DFT results

With DD-PBE0 on HSE06 geometries, we obtain for the Be_Ga-V_N associate in gallium nitride (charge +1, spin 1/2, about C3v symmetry, nucleus: Ga with 4 N at 1.94 to 1.97 Å, 5.26 Å from the atom with the most spin, mean of 3 alike) (remark: this charge is never the stable one) a ⁶⁹Ga quadrupolar coupling constant C_Q of 4.77 MHz and a Voronoi spin population of the atom of 0.002 electrons. With r2SCAN on HSE06 geometries, we obtain for the Mg_Ga-Zn_Ga associate in monoclinic gallium oxide (charge -1, spin 1/2, on the Ga site with 4 O at a mean 1.84 Å and the Ga site with 6 O at a mean 2.00 Å, about C1 symmetry, nucleus: Ga with 6 O at 1.94 to 2.10 Å, 3.4 Å from the atom with the most spin) a ⁶⁹Ga quadrupolar coupling constant C_Q of -12.9 MHz and a Voronoi spin population of the atom of -0.002 electrons.